Simulation summary

According to rev-vdW-DF2, decomposition of surface-bound cyclo[C(C(CH3)2)CHCHC(CH2)CHCH] to adsorbed cyclo[C(C(CH2)(CH3))CHCHC(CH2)CHCH] and adsorbed H over Ru(0001) has a length of the breaking C-H bond in the transition state of 1.42 Å, a ν_imag of the transition state (magnitude, slab frozen) of 806 cm^-1, a Q_ads^TS (Bader, net) of -0.57 e and a ΔE_ZPE‡ for the forward reaction of -0.12 eV.